Simulation summary

amorphous InGaZnO4 quenched at 270 K/ps, O atom (bonded to 1 Ga and 3 Zn at 1.84 to 2.17 Å), quenched, defect-free, sample ID 7 / LAK on r2SCAN geometries (remark: such values missed their lab check; a learned potential made the glass) / ¹⁷O quadrupole coupling constant (C_Q): -3.36 MHz
non-crystalline HfO2 carrying 6.7 OH per nm² of surface, C atom (bonded to 3 H and Si; one of 3 alike) of intact adsorbed trimethyl(pyrrolidino)silane, θ = 0.84 nm⁻² / HSE06 ΔSCF on r2SCAN+rVV10 geometries (remark: its lab check passed, but had no case like this; one small patch, and a learned potential made the glass) / C 1s core-level binding energy (CLBE, from the surface's pre-adsorption vacuum level, aligned to one measured peak): 289.11 eV
C2H4 adsorbed on α-quartz SiO2(0001) with 9.7 geminal silanols per nm², coverage 0.70 per nm², intact / rev-vdW-DF2//r2SCAN+rVV10 (remark: the same calculation in r2SCAN+rVV10 missed its lab check) / energy of adsorption, negative when adsorption is favorable: -0.19 eV
Si, Ni_Si center, growth conditions chosen to minimise the dopant's formation energy, chemical potentials of -1.05 eV (Ni) and 0 eV (Si) referenced to the elements / r2SCAN with HSE06 band edges (remark: an unsure finite-size correction; not checked against measurements) / ΔEf(q = -3) with the Fermi energy at the VBM: 6.79 eV
C2H2 on Ru(0001) / rev-vdW-DF2 / zero-point energy change on adsorption (ΔZPE): 0.05 eV / net adsorbate charge (Bader partitioning of the electron density): -0.65 e / change in work function due to adsorption of one adsorbate per 1.02 nm²: -0.41 eV / ω_max of the adsorbate (harmonic): 3000 cm⁻¹